Simulation summary

r²SCAN gives LaSc3Cu8 (P3m1) a Drude plasma frequency of 3.39 eV, an rms band velocity at the Fermi level of 3.25 ×10⁵ m/s, a product of resistivity and mean free path of 14.6 ×10⁻¹⁶ Ω m², a ħω_p,min of 2.33 eV, a largest intraband plasma frequency of 3.81 eV and a ρλ product along the best axis of 11.8 ×10⁻¹⁶ Ω m².
r²SCAN gives Zr2TiNi3PdAs4 (Pm) a Drude plasma frequency of 1.12 eV, an rms band velocity at the Fermi level of 2.03 ×10⁵ m/s, a product of resistivity and mean free path of 87.0 ×10⁻¹⁶ Ω m², a ħω_p,min of 0.89 eV, a largest intraband plasma frequency of 1.27 eV and a ρλ product along the best axis of 71.8 ×10⁻¹⁶ Ω m².